Computed values

According to transition-state theory on r²SCAN+rVV10, the reaction SnH3* + H* → SnH2* + H2(g) (elimination from an adsorbed fragment; the group's H leaves with the other site's H) at two bonded surface atoms (Ge-SnH3 and Ge-H) on H-covered Ge(110) surface, apart from the reacting sites (1.36 nm² surface cell) (remark: not checked against measurements) has a log10 of the rate constant of crossing the barrier in s⁻¹ (300 °C) of 0.2, a log10 of the rate constant of crossing the barrier in s⁻¹ (400 °C) of 2.1 and a log10 of the rate constant of crossing the barrier in s⁻¹ (500 °C) of 3.5. At the transition-state theory on rev-vdW-DF2//r²SCAN+rVV10 level, the etch step (*N)2(*NH)SiF + HF(g) + HF(g) → (*N)(*NH)SiF2 + *NH + HF(g) (HF breaking the Si-N back bond (to *N), with a second HF as the proton's relay) on (0001) surface of β-Si3N4 terminated by OH (6.0 nm⁻²) and NH (6.0 nm⁻²) (1.50 nm² surface cell) (remark: r2SCAN+rVV10 missed its lab check on barriers; the surface is metastable, as it has a lower form) shows a log10 of the rate constant of crossing the barrier in s⁻¹ (from the adsorbed state, 25 °C) of -7.5, a log10 of the rate constant of crossing the barrier in s⁻¹ (from the adsorbed state, 250 °C) of 0.7 and a log10 of the rate constant of crossing the barrier in s⁻¹ (from the adsorbed state, 600 °C) of 5.1. According to transition-state theory on rev-vdW-DF2//r²SCAN+rVV10, the reaction O-InMe2* + O3 → O-InMe(CH2-OOOH)* (oxidant's insertion; following O-H* + InMe3 → O-InMe2* + CH4; the grafted In is bonded to one O and one OH of the surface) on hydroxylated bixbyite In2O3(111), with 3.4 bridging OH per nm² (1.78 nm² cell) (remark: not checked against measurements; a higher saddle may lie on the way; a lower path may exist; one determinant describes ozone poorly) has a log10 of the rate constant of crossing the barrier in s⁻¹ (from the adsorbed state, 300 °C) of 8.0 and a log10 of the rate constant of crossing the barrier in s⁻¹ (from the adsorbed state, 400 °C) of 8.9. According to transition-state theory on HSE06-D3(BJ)//r²SCAN+rVV10, the etch step (*Si)2SiBr2 → the surface without it + SiBr2(g) (SiBr2 leaving; once the site has reacted with 1 HBr) on H-terminated Si(111) (one H per surface Si atom) (1.15 nm² surface cell) (remark: r2SCAN+rVV10 missed its lab check on barriers; the products lie above the transition state; the saddle may be that of another motion) has a log10 of the rate constant of crossing the barrier in s⁻¹ (25 °C) of -31.9, a log10 of the rate constant of crossing the barrier in s⁻¹ (250 °C) of -11.9 and a log10 of the rate constant of crossing the barrier in s⁻¹ (600 °C) of -1.2. At the transition-state theory on rev-vdW-DF2//r²SCAN+rVV10 level, the etch step (*O)3Si(SH) + HF(g) + H2O(g) → (*O)3SiF + H2O(g) + H2S(g) (HF replacing SH, with H2O as the proton's relay) on α-cristobalite SiO2 cut along the (101) plane and hydroxylated to 4.9 Q³ Si–OH groups per nm² (1.63 nm² surface cell) (remark: r2SCAN+rVV10 missed its lab check on barriers) shows a log10 of the rate constant of crossing the barrier in s⁻¹ (from the adsorbed state, 25 °C) of -8.3, a log10 of the rate constant of crossing the barrier in s⁻¹ (from the adsorbed state, 250 °C) of 0.3 and a log10 of the rate constant of crossing the barrier in s⁻¹ (from the adsorbed state, 600 °C) of 4.8. At the transition-state theory on ωB97M-V//r²SCAN+rVV10 level, the ligand transfer F* + AlCl(CH3)2 → CH3* + AlFCl(CH3), which hands CH3 to the added Zn atom (originally bonded to 5 F) on ZnF2(110) with one added ZnF2 unit (1.65 nm² cell) (remark: r2SCAN+rVV10 missed its lab check on barriers; a higher saddle may lie on the way; a surface atom is also pulled from its site; the products lie above the transition state) shows a log10 of the rate constant of crossing the barrier in s⁻¹ (from the adsorbed state, 150 °C) of 9.0, a log10 of the rate constant of crossing the barrier in s⁻¹ (from the adsorbed state, 250 °C) of 9.7 and a log10 of the rate constant of crossing the barrier in s⁻¹ (from the adsorbed state, 350 °C) of 10.3. At the transition-state theory on HSE06-D3(BJ)//r²SCAN+rVV10 level, the reaction OH* + MeOH → OMe* + H2O (surface group's replacement) on anatase TiO2(001) with a terminal hydroxyl coverage of 4.7 OH/nm² (1.28 nm² surface cell) (remark: not checked against measurements) shows a log10 of the rate constant of crossing the barrier in s⁻¹ (from the adsorbed state, 300 °C) of 8.1 and a log10 of the rate constant of crossing the barrier in s⁻¹ (from the adsorbed state, 400 °C) of 8.8. According to transition-state theory on rev-vdW-DF2//r²SCAN+rVV10, the reaction Ni(CO)4 → Ni(CO)3* + CO* (dissociative adsorption) on clean Cu(111) (0.88 nm² surface cell) (remark: r2SCAN+rVV10 missed its lab check on barriers) has a log10 of the rate constant of crossing the barrier in s⁻¹ (from the adsorbed state, 100 °C) of 11.5, a log10 of the rate constant of crossing the barrier in s⁻¹ (from the adsorbed state, 200 °C) of 11.8, a log10 of the rate constant of crossing the barrier in s⁻¹ (from the adsorbed state, 300 °C) of 12.0 and a log10 of the rate constant of crossing the barrier in s⁻¹ (from the adsorbed state, 400 °C) of 12.1.